Calculations on an H atom (no metal; nearest O at 2.59 and 3.43 Å; H at 0.747 Å) at an O vacancy holding two H (charge +1; as H2; the missing O was bonded to 1 Ga and 2 Zn; nearest metals Ga at 1.8 Å, Zn at 2.6 Å, Zn at 2.8 Å, In at 3.1 Å and Ga at 3.7 Å) in low-density a-InGaZnO4 model with ρ = 4.75 g·cm⁻³ with r2SCAN (remark: a learned potential made the glass; the structure isn't a minimum in HSE06; this form is never the stable one in HSE06) yield a s-like net spin within the atom's PAW radius of 0.001 electrons.